Calculated properties

V5Cu (Cmmm) by DFT (r2SCAN) -> V 3d PDOS at E_F (states/eV/V atom) 0.91, Cu 3d PDOS at E_F (states/eV/Cu atom) 0.17
Cu2MnSbS4 (I-42m) by DFT (r2SCAN) -> shortest Cu–S distance 2.30 Å, shortest Mn–S distance 2.37 Å, shortest Sb–S distance 2.56 Å
Sc3Ag2Sn (Cmmm) by DFT (r2SCAN) -> atomic volume 21 A^3/atom
Ba8PdPtAu2 (P2/m) by DFT (r2SCAN) -> atomic volume 47 A^3/atom
RbCd2Cl5 (Cmcm) by r2SCAN+rVV10 -> shortest Cd–Cl distance 2.56 Å, shortest Rb–Cl distance 3.25 Å
Tb2Hf2O5S2 (I4/mmm) by DFT (r2SCAN) -> m_n* parallel to the (001) plane 0.38 m₀, electron effective mass along [001] 31 m₀
FrYPo2 (P63/mmc) by r2SCAN+rVV10 shifted to the HSE06 gap -> real part of the refractive index at 589 nm with the electric field perpendicular to c 3.24, index of refraction along c at a wavelength of 589 nm 3.18
La12Co6Bi (Im-3) by DFT (r2SCAN) -> modulus of the cobalt nuclear quadrupole coupling e²Qq/h 44.7 MHz, max. NQR freq. (Co) 9.58 MHz
C12H18Mn3N4O18 (P-1) by r2SCAN+U+rVV10 -> shortest H–O distance 0.97 Å, shortest H–C distance 1.08 Å, shortest C–O distance 1.24 Å, shortest N–C distance 1.33 Å, shortest Mn–O distance 2.12 Å
Sc4CuZnAl2 (R-3m) by DFT (r2SCAN) (remark: metallic, and in good metals electrons carry most of the heat) -> Pugh's ductility index (B/G) 1.66, v_l 6.15 km s⁻¹, transverse sound velocity 3.55 km s⁻¹, average sound velocity 3.95 km s⁻¹, Θ_D 442 K, κ_ph,min 1.0 W/mK
Eu2PBr (R-3m) by r2SCAN+rVV10 -> D(E_F) 0.40 per eV per atom
Bf-titanium monoboride by DFT (r2SCAN) -> shear modulus G 203 GPa, Young's modulus 463 GPa, Poisson's ratio 0.14, ρ 4.60 g/cc, bulk modulus (K) 215 GPa, A^U 0.11 [measured: TiB (Pnma): Young's modulus 467 GPa (whisker), density 4.57 g/cm³]
La7TcBr12 (R-3) by r2SCAN+rVV10 -> effective mass of holes in the c direction 0.21 m₀
Hf6RhBi2 (P-62m) by DFT (r2SCAN) -> D(E_F) 0.51 per eV per atom
La2IrZn2 (C2/m) by DFT (r2SCAN) -> reflectivity at 450 nm 51 %, reflectivity at 550 nm 49 %, reflectivity at 633 nm 53 %, reflectivity at 650 nm 53 %
C14H18N4O2S2Si (C2) by r2SCAN+rVV10 -> ρ 1.45 g/cc